polar orthorhombic ZrO2 (space group 29) with cation-site Ca at 6.25% and compensating O vacancies on 3.12% of the O sublattice, Zr30Ca2O62 SQS supercell, one configuration, matched to the polar phase's (001) plane at 0% biaxial strain, own lowest-energy orientation by r2SCAN (remark: not checked against measurements; the best-oriented polar phase is strongly distorted) => minimum pseudocubic lattice parameter 5.101 Å, length of the middle pseudocubic axis 5.147 Å, long-axis lattice parameter of the pseudocubic cell 5.239 Å
tetragonal P42/nmc HfO2 with La and V substituting 9.38% and 9.38% of the cations, respectively, zero pressure, one Hf26La3V3O64 SQS by HSE06 (remark: not checked against measurements; the tetragonal cell is distorted, and is tetragonal only on average) => minimum pseudocubic lattice parameter 5.125 Å, length of the middle pseudocubic axis 5.147 Å, long-axis lattice parameter of the pseudocubic cell 5.233 Å